DFT results

Ag2GaBTe4 (I-4) was studied in PET-OMAD-S+D3(BJ) (machine-learned potential), where its elastic constant C44 equals 20.77 GPa, its highest Γ-point phonon frequency of the simulation cell equals 508.8 cm^-1, its Hill-averaged Poisson ratio equals 0.363, its longitudinal acoustic velocity (polycrystalline average) equals 3.624 km s⁻¹, its S-wave velocity of the polycrystalline material equals 1.681 km s⁻¹ and its Debye temperature from elastic constants equals 190.6 K.